First-principles data

[r2SCAN+rVV10] OSG network (SiCOH) of composition Si32C16O48H32 whose bridging units are 25% CH2, reaction Si-C + H2 → Si-H + H-C of one molecule with one Si-C bond, transition state for one representative 1.86 Å Si–C bond, attacked Si coordinated by 2 O and 2 C, leaving C by 2 H and 2 Si at 107°, 110° and 115° to that bond (remark: the glass is a bond-switching model; other bonds change too): imaginary wavenumber with the rest of the glass held still = 1050 cm-1, distance from the attacked Si to the leaving C = 2.24 Å, distance from the attacked Si to the molecule's attacking H = 1.67 Å, distance from the molecule's attacking H to the transferred H = 1.14 Å, distance from the leaving C to the transferred H = 1.31 Å